Computed values

Formula  Space group  System  Theory  Vacuum work function [eV]
CuCa₂Ge₂  No. 12  (001)-oriented surface, Ca-terminated, with Cu beneath  DFT-r2SCAN  2.56
Ir₂SrAs₂  No. 139  (103)-oriented surface, Ir-terminated, with As beneath  DFT-r2SCAN  3.91
Au₂P₃  No. 12  (111)-oriented surface, Au-terminated, with P beneath  DFT-r2SCAN  5.05
Al₂MnCr₂Mo  No. 99  (001)-oriented surface, Cr-terminated, with Cr and Al beneath  DFT-r2SCAN  3.84